Calculated properties

r²SCAN gives the (0001) surface of hafnium platinum nitride Hf6Pt8N3 (P-3) a specific surface energy of 0.9 J/m^2.
r²SCAN predicts that the (010) surface of beta-Zn2V2O7 has a specific surface energy of 0.7 J/m^2.
r²SCAN predicts that the (106) surface of Zn3Al6SiP4Se8 (I-4) (remark: may be polar) has a specific surface energy of 0.7 J/m^2.
PBEsol gives the (111) surface of Li2NiGa (F-43m) (no spin) a specific surface energy of 0.9 J/m^2.